First-principles data

compound, space group, theory, result
Sc₄AsP₂Se, No. 10, DFT-r2SCAN, mean Bader charge on scandium atoms 1.69 e; mean Bader charge on arsenic atoms -1.70 e; mean Bader charge on phosphorus atoms -1.83 e; mean Bader charge on selenium atoms -1.40 e
Cu₃PF₁₂, No. 229, DFT-r2SCAN, mean Bader charge on copper atoms 1.62 e; mean Bader charge on phosphorus atoms 4.02 e; mean Bader charge on fluorine atoms -0.74 e
C₁₂H₂₀O₅, No. 5, r²SCAN+rVV10, mean Bader charge on carbon atoms 0.30 e; mean Bader charge on hydrogen atoms 0.12 e; mean Bader charge on oxygen atoms -1.19 e
SnIn₂, No. 225, DFT-r2SCAN, mean Bader charge on indium atoms 0.18 e; mean Bader charge on tin atoms -0.37 e
NiAl2O4, Imma, r²SCAN+U, mean Bader charge on nickel atoms 1.31 e; mean Bader charge on aluminum atoms 2.58 e; mean Bader charge on oxygen atoms -1.61 e
Sb₂Se, No. 11, r²SCAN+rVV10, mean Bader charge on antimony atoms 0.31 e; mean Bader charge on selenium atoms -0.63 e
YOBr, No. 129, r²SCAN+rVV10, mean Bader charge on yttrium atoms 2.19 e; mean Bader charge on oxygen atoms -1.41 e; mean Bader charge on bromine atoms -0.78 e
Co6GaB2, Immm, DFT-r2SCAN, mean Bader charge on cobalt atoms 0.09 e; mean Bader charge on gallium atoms 0.29 e; mean Bader charge on boron atoms -0.41 e
FeHoSi, No. 129, DFT-r2SCAN, mean Bader charge on holmium atoms 1.43 e; mean Bader charge on iron atoms 0.03 e; mean Bader charge on silicon atoms -1.46 e
MgNbNiIr, F-43m, DFT-r2SCAN, mean Bader charge on magnesium atoms 1.60 e; mean Bader charge on niobium atoms 1.26 e; mean Bader charge on nickel atoms -0.63 e; mean Bader charge on iridium atoms -2.24 e
SnCu₅Th, No. 62, DFT-r2SCAN, mean Bader charge on thorium atoms 1.70 e; mean Bader charge on copper atoms -0.29 e; mean Bader charge on tin atoms -0.24 e
ScZnGa2, Cmcm, DFT-r2SCAN, mean Bader charge on scandium atoms 1.48 e; mean Bader charge on zinc atoms -0.29 e; mean Bader charge on gallium atoms -0.60 e
EuNi2P4, Fddd, DFT-r2SCAN, mean Bader charge on europium atoms 1.47 e; mean Bader charge on nickel atoms 0.04 e; mean Bader charge on phosphorus atoms -0.39 e
Y2SnSi, P21/m, DFT-r2SCAN, mean Bader charge on yttrium atoms 1.53 e; mean Bader charge on tin atoms -1.39 e; mean Bader charge on silicon atoms -1.67 e
Sr3Pd2Sn7, Cmmm, DFT-r2SCAN, mean Bader charge on strontium atoms 1.37 e; mean Bader charge on palladium atoms -0.95 e; mean Bader charge on tin atoms -0.32 e
Ca4In3Ge, P4/mmm, DFT-r2SCAN, mean Bader charge on calcium atoms 1.31 e; mean Bader charge on indium atoms -1.24 e; mean Bader charge on germanium atoms -1.54 e
Na₃GdMn₃O₁₅As₃, No. 176, r²SCAN+U, mean Bader charge on sodium atoms 0.90 e; mean Bader charge on gadolinium atoms 2.30 e; mean Bader charge on manganese atoms 1.86 e; mean Bader charge on arsenic atoms 2.81 e; mean Bader charge on oxygen atoms -1.27 e
Mn₇FeP₁₂O₄₈, No. 1, r²SCAN+U, mean Bader charge on manganese atoms 2.17 e; mean Bader charge on iron atoms 2.10 e; mean Bader charge on phosphorus atoms 3.90 e; mean Bader charge on oxygen atoms -1.33 e
ZnAg₂Zr₃, No. 123, DFT-r2SCAN, mean Bader charge on zirconium atoms 1.21 e; mean Bader charge on silver atoms -1.27 e; mean Bader charge on zinc atoms -1.09 e
Cr2RuRh, Cm, DFT-r2SCAN, mean Bader charge on chromium atoms 0.69 e; mean Bader charge on ruthenium atoms -0.62 e; mean Bader charge on rhodium atoms -0.76 e
AlPSe, No. 12, r²SCAN+rVV10, mean Bader charge on aluminum atoms 2.19 e; mean Bader charge on phosphorus atoms -0.69 e; mean Bader charge on selenium atoms -1.50 e
ZrRbS₂F, No. 11, r²SCAN+rVV10, mean Bader charge on rubidium atoms 0.86 e; mean Bader charge on zirconium atoms 2.35 e; mean Bader charge on sulfur atoms -1.22 e; mean Bader charge on fluorine atoms -0.78 e
Zn₉Ag₂Y, No. 166, DFT-r2SCAN, mean Bader charge on yttrium atoms 1.63 e; mean Bader charge on silver atoms -0.18 e; mean Bader charge on zinc atoms -0.14 e
K3Ba2RuO6, C2/m, DFT-r2SCAN, mean Bader charge on potassium atoms 0.81 e; mean Bader charge on barium atoms 1.52 e; mean Bader charge on ruthenium atoms 2.04 e; mean Bader charge on oxygen atoms -1.25 e